Simulation summary

WMo2Ni3Pd3 (space group Pmmn, orthorhombic) by r2SCAN -> formation energy 0.0 eV/atom
W3Os2SiC (space group Fd-3m, cubic) by PBEsol -> formation energy -0.1 eV/atom
Zn3SeO6 (space group R-3) by r2SCAN+rVV10 -> formation energy -1.3 eV/atom
NaSr4Y(BO3)4 (space group P2/m, monoclinic) by HSE06 -> formation energy -2.9 eV/atom